crystal & space group & system & method & remark & result \\
\hline
L12 ScGa3 & Pm-3m, #221 & - & PBEsol & not checked against measurements & total Fermi surface area, summed over both spins 33.7 Å⁻²; Fermi velocity averaged over the Fermi surface 9.00 ×10⁵ m/s; g(EF), electronic density of states per atom at the Fermi level 0.451 states/(eV atom) \\
loss of one H atom from adsorbed NH3 to the Mo(110) surface, leaving NH2* and H*, at a bromine precoverage of 3.6 atoms per nm² & - & surface cell area 1.12 nm² & harmonic transition-state theory on r2SCAN+rVV10//rev-vdW-DF2 & the same calculation in rev-vdW-DF2 missed its lab check on clean surfaces' barriers; any barrier to entering the layer is left out & log10 of the unblocked reaction probability per gas-surface encounter at 300 °C (no blocking by the layer) 0.0 \\
gaseous SFCl & - & name: chlorofluorosulfur & r2SCAN-D4//ωB97X-D3(BJ) & this method's mean absolute error is over its lab check's limit & EA_adiab 2.00 eV \\
RuAl & Pm-3m & in tension along [110], other stresses relaxed & r2SCAN & run without spin, though a magnetic state lies lower at the highest stress; past the first instability in r2SCAN & true tensile stress σ at ε = 17.5% 35.1 GPa; true tensile stress σ at ε = 20% 37.1 GPa; true tensile stress σ at ε = 22.5% 38.3 GPa; true tensile stress σ at ε = 25% 38.8 GPa; true tensile stress σ at ε = 27.5% 38.9 GPa; true tensile stress σ at ε = 30% 38.4 GPa \\
SiH2(CH3)(N(CH3)2) + AlH(CH3)2 product channel of the gas-phase SiH3N(CH3)2 + Al(CH3)3 reaction & - & - & PBE0-D3(BJ)//ωB97X-D3(BJ) & not checked against measurements & molar reaction enthalpy ΔrH at T = 298 K -3.5 kJ/mol \\
single gas-phase pair of neutral Kr and Sn atoms & - & lowest-energy state found, separate α and β spatial orbitals & scalar-relativistic r2SCAN & - & 2M_S at R = 1.3 Å 2; 2M_S at R = 1.4 Å 2; 2M_S at R = 1.5 Å 2; 2M_S at R = 1.6 Å 2; 2M_S at R = 1.8 Å 2; 2M_S at R = 2 Å 2 \\
wurtzite ZnO doped with 50% Mg on the cation sites & - & (0001) film, biaxial strain ε = +3%, one Zn24Mg24O48 quasirandom cell, no domain walls & r2SCAN & the same calculation in r2SCAN+rVV10 missed its lab check & d33,eff of a clamped film along the film normal 25.69 pm/V \\
W(110) with 3.5 Cl per nm² on its terrace & - & etch step *WO2 + *Cl → WO2Cl(g) (the W is an adatom, and takes Cl from the terrace), 1.13 nm² cell & rev-vdW-DF2//r2SCAN+rVV10 & not checked against measurements; a higher saddle may lie on the way & ΔE‡ 0.89 eV; reverse activation energy from the adsorbed products 0.41 eV \\
monoclinic HfO2(001)/amorphous SiO2 stack & - & Hf atom (bonded to 7 O at 2.04 to 2.25 Å; 6.2 Å into the monoclinic HfO2 from the interface) in a stack & r2SCAN ΔSCF on HSE06 geometries & atoms' shifts narrowly missed their lab check; one small model of the interface; the frozen core made Hf's shifts 21% too large in test molecules & Hf 4f XPS chemical shift from the mean line in the interior of the monoclinic HfO2 layer 0.06 eV \\
amorphous indium gallium zinc oxide with an atomic ratio of In:Ga:Zn = 2:1:1 & - & In atom (bonded to 6 O; 3.13 Å from the defect) at interstitial H (charge -1; as a hydroxyl; nearest metals In at 2.8 Å, In at 2.8 Å, In at 2.9 Å, In at 3.0 Å and In at 3.1 Å) & HSE06 on r2SCAN geometries & such values missed their lab check, which had only other elements; a learned potential made the glass; it may ionize in a larger cell; metals trap two of the electrons, and in HSE06 such forms are almost never as stable as charge +1; includes a lasting rearrangement of the glass & nuclear quadrupole interaction constant C_Q(¹¹⁵In) -202 MHz \\
pristine Si(001)(2×1) & - & band of the Si-H stretch of SiH bonded to three Si (one mode per cell) at the reacting site after the step Si2H6(g) → Si2H5* + H* (at the two atoms of one dimer (bare Si and bare Si)), cell area 2.4 nm² & rev-vdW-DF2 & not checked against measurements; the product may have lower forms & IR intensity per cell from the dynamic dipole normal to the surface 9.1 km/mol \\
HfZrO4 & P-1 & interstitial Zn, an ordered alloy, with the pure elements as reservoirs & r2SCAN with HSE06 band edges & a lower state may be missing; not checked against measurements & E_form (EF at midgap) 1.65 eV; energetically most favorable charge state, Fermi level halfway between VBM and CBM 2 e \\
TiN & Fm-3m, #225 & freestanding 0.64 nm (100) film, 3 atomic layers thick, top surface covered by an ordered hydrogen overlayer at 5.6 atoms nm⁻², T = 300 K, current ∥ [011] & PBEsol on rescaled r2SCAN geometries & not checked against measurements & ballistic conductance per width G/W at -0.2 eV relative to the Fermi level 7.45 G₀/nm; ballistic conductance per width G/W at -0.1 eV relative to the Fermi level 7.39 G₀/nm; ballistic conductance per width G/W at +0.1 eV relative to the Fermi level 7.92 G₀/nm; ballistic conductance per width G/W at +0.2 eV relative to the Fermi level 8.96 G₀/nm \\
m-ZrO2 & - & Zr self-interstitial (Zr_i), charge +1, spin 1/2, about C1 symmetry, nucleus: Zr with 7 O at 2.13 to 2.44 Å and 2 Zr at 2.57 to 2.76 Å, part of the defect and with the most spin & DD-PBE0 on HSE06 geometries & not checked against measurements & ⁹¹Zr quadrupole coupling constant CQ -52.6 MHz \\
adsorbate-free Ru(0001) & - & band of the symmetric C-H stretch of CH3 bonded to C (one mode per cell) at the reacting site before the step Et* + H* → C2H6 (earlier: C2H6 dissociates at a bond to H), cell area 1.0 nm² & PBEsol & not checked against measurements & IR intensity per cell from the dynamic dipole normal to the surface 11 km/mol \\
the gas-phase silylation MoO2F2 + SiH2Cl2 → MoO2(SiHCl2)F + HF & - & - & ωB97M-V//ωB97X-D3(BJ) & not checked against measurements; a species has a lower, rearranged form & molar reaction enthalpy ΔrH at T = 298 K 115.9 kJ/mol; ΔGr at 1 bar and 100 °C 119.9 kJ/mol; ΔGr at 1 bar and 200 °C 121.8 kJ/mol; ΔGr at 1 bar and 300 °C 123.7 kJ/mol; ΔGr at 1 bar and 400 °C 125.7 kJ/mol \\
elementary step *Al(CH3CH(CH2)CH3)Cl2 → *Al(CH3CH(CH2)CH3)Cl + *Cl on RhAl(110) (Al/Rh-terminated) & - & - & harmonic transition-state theory on r2SCAN+rVV10//rev-vdW-DF2 & the same calculation in rev-vdW-DF2 missed its lab check on barriers; no saddle was found on the path & decadic logarithm of the forward rate coefficient in s⁻¹ at 200 °C 13.0; decadic logarithm of the forward rate coefficient in s⁻¹ at 300 °C 13.1; decadic logarithm of the forward rate coefficient in s⁻¹ at 400 °C 13.1; log₁₀(k_−1/s⁻¹), reverse step, per site with θ = 1 for each reacting adsorbate, T = 300 °C 12.4; log10 of the reactive uptake coefficient per gas-surface collision at T = 300 °C 0.0 \\
Cl-atom loss on electron ionization of gaseous PCl2(NCO) (products: PCl(NCO)⁺ + Cl + 2 e⁻) & - & - & CCSD(T)//ωB97X-D3(BJ) & not checked against measurements & thermochemical threshold at 0 K 11.42 eV \\
polar orthorhombic (Pca21) ZrO2 with La on 6.25% of the cation sites and Ta on 6.25% of the cation sites & - & (001) film at 0% biaxial strain, one quasi-random Zr28La2Ta2O64 cell, single domain, axis 1 the long one and 3 along the polarization as counted from fluorite & PBEsol & not checked against measurements & d33,eff of a clamped film along the film normal -5.11 pm/V \\
α-PbO2-type TiO2 with 4 In for Ti and 4 Sb for Ti in 8 formula units & - & lowest arrangement found, stress-free & r2SCAN+rVV10 & this method missed its lab check; these methods wrongly put other TiO2 phases below rutile; the α-PbO2-type cell's phonons weren't tested & total energy with respect to the rutile phase -19.2 meV per formula unit \\
vapor-phase conversion of Ti(CH3)Cl3 and BH3 into TiHCl3 and BH2CH3 by exchange of ligands & - & - & transition-state theory with Eckart tunneling on CCSD(T)//ωB97X-D3(BJ) & not checked against measurements; part of the path wasn't followed, so the barrier may be higher; overstated, as the saddle lies below the reactants; the pair may be trapped as a complex; its basis overbinds saddles with such heavy atoms, so the barrier is probably too low & log10 k_HPL at 100 °C (k in cm³/molecule/s) -14.1; log10 k_HPL at 200 °C (k in cm³/molecule/s) -13.7; log10 k_HPL at 300 °C (k in cm³/molecule/s) -13.5; log10 k_HPL at 400 °C (k in cm³/molecule/s) -13.3 \\
α-cristobalite SiO2(101) with 4.9 single silanols per nm² & - & reaction O-Sn(NMe2)3* + H → O-Sn(NMe2)2(NMeCH2)* + H2 (hydrogen abstraction by a radical; following O-H* + Sn(NMe2)4 → O-Sn(NMe2)3* + HNMe2; the grafted Sn is bonded to one O of the surface), 1.63 nm² cell & HSE06-D3(BJ)//r2SCAN+rVV10 & not checked against measurements & precursor-state adsorption energy before reaction (negative = bound) 0.05 eV; net reaction energy including product desorption, from separated reactants to separated products -0.49 eV; ΔE_rxn from the separated reactants to the adsorbed products, prior to desorption -0.54 eV; E_des (product) 0.05 eV \\
MoH2Cp2 adsorbed on Si-terminated tetragonal MoSi2(112) precovered with 15.7 Si per nm² & - & surface cell area 1.65 nm² & rev-vdW-DF2 & this method missed its lab check on clean surfaces; the surface itself rearranges; the layer rearranges into a lower form than its reference; an adsorbed state may be short-lived; the search may have missed a lower arrangement of the layer; the layer is metastable & adsorbate binding energy (negative = attractive) -1.94 eV \\
vapor-phase conversion of Ga(CH3)3 and SiH2Cl2 into GaH(CH3)2 and SiHCl2CH3 by exchange of ligands & - & - & PBE0-D3(BJ)//ωB97X-D3(BJ) & not checked against measurements & enthalpy of activation at 298 K (singlet pathway, from separated reactants) 69.5 kJ/mol \\
wurtzite GaN & - & Fe-for-Ga substitution (Fe_Ga), charge state +1, 4 unpaired electrons, free-carrier scattering neglected, defect concentration 1 × 10²⁰ cm⁻³, directionally averaged & HSE06 (partly with r2SCAN force constants) + T-matrix and Boltzmann transport & the same calculation in r2SCAN missed its lab check on dopants that give free carriers; the defect's scattering is probably a little low; leaves out scattering by the defect's spin or reorientation; from a small supercell, whose images affect the defect strongly & phonon heat conductivity at a temperature of 200 K 230 W/m-K; phonon heat conductivity at a temperature of 400 K 116 W/m-K; phonon heat conductivity at a temperature of 600 K 79.3 W/m-K \\
extra Zn atom in fluorosilicate glass (SiOF) with 7% F & - & charge state +1, EF at midgap, averaged over the lowest-energy site of each cell & r2SCAN & not checked against measurements; the glass is a bond-switching model & insertion energy relative to bulk Zn 2.19 eV; formation energy with μ_Zn set to the energy of an isolated Zn atom 0.71 eV \\
Ti(CH3CH(CH2)CH3)I3* + H* → TiI3* + CH3CH(CH3)CH3* on the Al-terminated Al3Ti(110) surface & - & - & harmonic transition-state theory on r2SCAN+rVV10//rev-vdW-DF2 & the same calculation in rev-vdW-DF2 missed its lab check on barriers; may include the slab's own magnetism; the path may rise further; only an estimate, as no saddle converged & base-10 logarithm of the per-site forward rate constant in s⁻¹ at 200 °C and unit coverages 4.4; base-10 logarithm of the per-site forward rate constant in s⁻¹ at 300 °C and unit coverages 6.0; base-10 logarithm of the per-site forward rate constant in s⁻¹ at 400 °C and unit coverages 7.1 \\
an isolated pair of neutral K and Ta atoms & - & lowest electronic state found, relative to the separate atoms & scalar-relativistic r2SCAN & not checked against measurements & pair interaction energy at an interatomic distance of 0.3 Å 7987.0 eV; pair interaction energy at an interatomic distance of 0.35 Å 5329.3 eV; pair interaction energy at an interatomic distance of 0.4 Å 3669.1 eV; pair interaction energy at an interatomic distance of 0.45 Å 2569.4 eV; pair interaction energy at an interatomic distance of 0.5 Å 1838.1 eV; pair interaction energy at an interatomic distance of 0.6 Å 1010.9 eV \\
wurtzite GaN with Lu on 33.3% of the cation sites & - & stress-free, one quasi-random Ga32Lu16N48 cell & r2SCAN+rVV10 & the same calculation in HSE06 missed its lab check & theoretical Eg (counting any defect levels) 2.4 eV \\
the gas-phase dissociation ZrCl2(NH2) → ZrCl(NH2) + Cl & - & - & PBE0-D3(BJ)//ωB97X-D3(BJ) & not checked against measurements; a ground state's spin is unsure & bond cleavage energy at 0 K 5.37 eV \\
a regular Si-O bond near the interface of SiO2 on Si(001) & - & 0.7 Å into the amorphous SiO2 from interface 1, total charge 0, reaction: among the atoms of Si-O + H2O, a step that breaks O-H and forms Si-O and O-H & HISS & one path at one site in one model; a more direct path may be much lower; not checked against measurements & reverse energy barrier 0.38 eV \\
beta-Si3N4 & P6_3/m, #176 & Ge-for-N substitution (Ge_N), on N bonded to 3 Si at 1.73 Å on average, magnetization 0 μB per cell at charge +3 and 1 μB per cell at charge +2, not the lowest-energy form at charge +3 & r2SCAN & one charge is never the lowest (negative U); one charge would lose its carrier to a band; such energies were too low in their lab check & vertical emission energy for radiative electron capture at charge state +3 3.78 eV; vertical absorption energy for exciting a valence band electron to the defect at charge +3 1.21 eV \\